DFT results

C8H9NOS in P-1, triclinic, pressure: 4.5 GPa by DFT-LDA (remark: doubtful) → conduction-band effective mass 2.76 m_0